## GaSr₂SiP (space group P2₁/m), Ga_Sr center, at (0.18, 0.25, 0.4), Wyckoff 2e, for the growth condition that minimizes the defect's E_f
r²SCAN+rVV10 with HSE06 band edges results
formation energy at the VBM for charge state +1: 1.94 eV
formation energy at the VBM for charge state 0: 2.36 eV
formation energy at the VBM for charge state -1: 2.81 eV